At the DFT-PBE level, hexagonal Al2InGaS6 in No. 187 shows a theoretical band gap of 0.21 eV.
According to MACE-MPA-0+D3(BJ) (machine-learned potential), hexagonal B2NP in No. 187 (remark: doubtful: it relaxed to a cell whose proportions differ from the given one's by over 8%; without LO-TO splitting) has a highest zone-center phonon frequency of 1298 cm⁻¹.